First-principles data

formula, space group, system, functional, result
cubic Nb8Ti3AlMo4, "Pm-3m, No. 221", -, r²SCAN, N(E) within ~0.4 eV of EF 1.090 states/eV per atom
hexagonal Ti3GeN2, "P6_3/mmc, No. 194", -2.25% biaxial strain in the (11-20) plane, PBEsol, N(E) within ~0.4 eV of EF 0.447 states/eV per atom; E_strain 16.06 meV per atom; mean in-plane normal stress in the tension-positive convention -9.974 GPa